When Bi replacing Te in stannite-type Cu2CdSiTe4 (1 out of 16) is calculated with SOGGA (remark: doubtful: it includes the strain energy of another functional's geometry), the substitution energy is 1.2 eV.
We ran DFT (r2SCAN) on Y replacing Ru in Ru2B3 (P6_3/mmc) (with 25% yttrium) (remark: doubtful: the k-mesh, or the interpolation on it, may be too coarse) and found that its N(E) within ~0.4 eV of EF is 0.238 states/eV per atom.
When a (100) slab of ZrAu2Al2 (P4/nmm) (d_slab = 6.1 Å) is calculated with HISS, the N(E) within ~0.2 eV of EF is 0.461 states/eV per atom.
We ran MS0 on the (001) surface of BaSnS3 (Pnma) (14.5 Å film) (remark: doubtful: it includes the strain energy of another functional's geometry) and found that its surface formation energy is 0.6 J/m^2.
When a neutral W vacancy (site 1 of 2) in TaW3Mo4 (Pmmm) (32-atom cell, from the pure elements) is calculated with PET-OMAD-S (machine-learned potential), the E_f is 3.5 eV.
When the (010) surface of Si2GeN4 (P21/m) (5.9 Å film) is calculated with rSCAN, the conduction band minimum below the vacuum level is 4.5 eV.
When a neutral Al vacancy in Ga5AlP4Sb2 (Pmm2) (vs. pure elements, 48 atoms/cell) is calculated with DFT (r2SCAN) (remark: doubtful), the E_f is 4.6 eV.
When a neutral Te vacancy (6-fold site) in Ca6LaTe8 (I4/mmm) (30-atom supercell) is calculated with r2SCAN+SOC, the N(E) within ~0.4 eV of EF is 0.024 states/eV per atom.
We ran DFT (r2SCAN) on a neutral Cu self-interstitial in SrCaCu2F8 (I-4) (24-atom supercell) and found that its largest host-atom relaxation distance is 1.091 Å.
We ran hybrid DFT (HSE06) on a neutral P vacancy in AuGeP2 (I-42d) (32-atom supercell) and found that its N(E) within ~0.4 eV of EF is 0.346 states/eV per atom.
We ran hybrid DFT (HSE06) on a (110) slab of CoNi2Cu (P4/mmm) (d_slab = 5.2 Å) and found that its calculated band gap is 0.0 eV.
When a thin film exposing the (100) face of ZrCo2P2 (slab thickness of about 7 Å, indexed in the ordered cell, Co atoms nearest the surface replaced with Ni) is calculated with hybrid DFT (HSE06), the N(E) within ~0.2 eV of EF is 0.295 states/eV per atom.